Calculated properties

CeMo2O8 (space group P-3m1, trigonal) by Boltzmann equation in r2SCAN+D4 -> mean phonon Γ/ω (r2SCAN+vdW, 300 K) 8.3 %
In2Te (space group P-3m1, trigonal) by Boltzmann equation in r2SCAN+rVV10 -> mean phonon Γ/ω (r2SCAN+vdW, 300 K) 6.5 %